formula; space group; case; theory; remark; magnetic moment per atom [Bohr magnetons per atom]
CaV3O6; R3m; -; PBE+U; -; 0.50
infinite-layer PrNiO2; -; -; optPBE-vdW; -; 0.48
Ba2FeF6; I4/mmm; AFM stacking of FM (110) layers; DFT-PBEsol; -; 0.00
CrSn3; I4/mmm; -; optB88-vdW; -; 1.01
Fe8Co3Pt2Ni3; Amm2; -; DFT (r2SCAN); -; 1.92
PbMn2S6; P-31m; -; DFT (r2SCAN); not the ground state; 0.51
C6H8Cl6Cu2N4; P-1; -; M11; not the ground state; 0.08
Bi2RuFeO6; C2/m; -; DFT-PBEsol; -; 0.45